Simulation summary

compound; symmetry; case; functional; remark; result
In₃NSb₂; I-4m2, tetragonal; Sn on the In site (next to 4 Sb), site fraction 1/15; PET-OMat-S (machine-learned potential); -; ΔE_sub 0.17 eV
Ti₂MnFe(110) surface; Fm-3m, cubic; 4.1 Å thick film; DFT (PBEsol); -; "density of states N(E) averaged over approximately EF ± 0.2 eV 1.292 states/eV per atom; degree of spin polarisation around EF -36.20 %; largest single-site spin moment (m_max) 2.091 μ_B"
Mg2AuSn; P4/mmm; -; MS-B86bl; doubtful: it includes the strain energy of another functional's geometry; ΔEf -0.43 eV/atom
LiTaCoAl; F-43m; neutral Ta-on-Li antisite, 32-atom cell, from the pure elements; MACE-MPA-0 (machine-learned potential); -; defect formation energy 1.16 eV
HfPd₂Cu; I4/mmm, tetragonal; -; SevenNet-0 (machine-learned potential); without LO-TO splitting; highest Γ-point phonon frequency 161 1/cm
Pd₇InSb₂As₂; C2/m, monoclinic; -; DFT (r2SCAN); -; density of states N(E) averaged over approximately EF ± 0.4 eV 0.330 states/eV per atom
Hf₃TaSe₈; P-3m1, trigonal; neutral Hf self-interstitial, simulation box of 36 atoms; rev-vdW-DF2; -; density of states N(E) averaged over approximately EF ± 0.4 eV 0.278 states/eV per atom
Sc₂NbVO₈; Amm2, orthorhombic; -; MACE-MPA-0 (machine-learned potential); -; "speed of sound (shear waves, polycrystal) 3.259 km s⁻¹; Debye temperature (elastic) 447.6 K"